{"formula": "Cu2In3Al", "sg": "R3m", "xc": "r²SCAN", "spin polarisation of the current, negative for the minority spin [%]": 0.00, "lowest plasma frequency of any direction [eV]": 7.54, "highest plasma frequency of any direction [eV]": 7.89, "resistivity times mean free path [10⁻¹⁶ Ω m²]": 10.3, "resistivity times mean free path, along the best axis [10⁻¹⁶ Ω m²]": 10.1, "resistivity times mean free path, along the worst axis [10⁻¹⁶ Ω m²]": 10.9}
{"formula": "cubic PtZn4 intermetallic", "sg": "P213, #198", "xc": "r²SCAN", "spin polarisation of the current, negative for the minority spin [%]": 0.00, "lowest plasma frequency of any direction [eV]": 4.81, "highest plasma frequency of any direction [eV]": 4.81, "resistivity times mean free path [10⁻¹⁶ Ω m²]": 17.7, "resistivity times mean free path, along the best axis [10⁻¹⁶ Ω m²]": 17.7, "resistivity times mean free path, along the worst axis [10⁻¹⁶ Ω m²]": 17.7}
{"formula": "HgTe3", "sg": "Im-3m", "xc": "r2SCAN+rVV10", "spin polarisation of the current, negative for the minority spin [%]": 0.00, "root-mean-square Fermi velocity [10⁵ m/s]": 13.51, "lowest plasma frequency of any direction [eV]": 7.32, "resistivity times mean free path [10⁻¹⁶ Ω m²]": 13.1, "resistivity times mean free path, along the best axis [10⁻¹⁶ Ω m²]": 13.1, "resistivity times mean free path, along the worst axis [10⁻¹⁶ Ω m²]": 13.1}
{"formula": "cubic N4SiTa3", "sg": "Pm-3m, #221", "xc": "r²SCAN", "spin polarisation of the current, negative for the minority spin [%]": 0.00, "lowest plasma frequency of any direction [eV]": 8.95, "highest plasma frequency of any direction [eV]": 8.95, "resistivity times mean free path [10⁻¹⁶ Ω m²]": 6.0, "resistivity times mean free path, along the best axis [10⁻¹⁶ Ω m²]": 6.0, "resistivity times mean free path, along the worst axis [10⁻¹⁶ Ω m²]": 6.0}
{"formula": "TiCuGe", "sg": "Pnma", "xc": "r2SCAN+rVV10", "spin polarisation of the current, negative for the minority spin [%]": 0.00, "root-mean-square Fermi velocity [10⁵ m/s]": 2.48, "lowest plasma frequency of any direction [eV]": 2.19, "resistivity times mean free path [10⁻¹⁶ Ω m²]": 19.5, "resistivity times mean free path, along the best axis [10⁻¹⁶ Ω m²]": 13.6, "resistivity times mean free path, along the worst axis [10⁻¹⁶ Ω m²]": 25.6}
{"formula": "rhombohedral Ba2BiCdO6 (barium bismuth cadmium oxide)", "sg": "R-3, #148", "xc": "r2SCAN+rVV10", "spin polarisation of the current, negative for the minority spin [%]": 0.00, "root-mean-square Fermi velocity [10⁵ m/s]": 3.45, "lowest plasma frequency of any direction [eV]": 2.54, "resistivity times mean free path [10⁻¹⁶ Ω m²]": 25.6, "resistivity times mean free path, along the best axis [10⁻¹⁶ Ω m²]": 23.8, "resistivity times mean free path, along the worst axis [10⁻¹⁶ Ω m²]": 26.7}
{"formula": "orthorhombic PaTcGe (protactinium technetium germanide)", "sg": "Pnma, #62", "xc": "r²SCAN", "spin polarisation of the current, negative for the minority spin [%]": 0.00, "lowest plasma frequency of any direction [eV]": 1.23, "highest plasma frequency of any direction [eV]": 2.26, "resistivity times mean free path [10⁻¹⁶ Ω m²]": 32.1, "resistivity times mean free path, along the best axis [10⁻¹⁶ Ω m²]": 19.4, "resistivity times mean free path, along the worst axis [10⁻¹⁶ Ω m²]": 54.4}
{"formula": "tetragonal TiTaC2 (titanium tantalum carbide)", "sg": "I41/amd, #141", "xc": "r²SCAN", "spin polarisation of the current, negative for the minority spin [%]": 0.00, "lowest plasma frequency of any direction [eV]": 5.37, "highest plasma frequency of any direction [eV]": 6.29, "resistivity times mean free path [10⁻¹⁶ Ω m²]": 10.2, "resistivity times mean free path, along the best axis [10⁻¹⁶ Ω m²]": 9.6, "resistivity times mean free path, along the worst axis [10⁻¹⁶ Ω m²]": 11.8}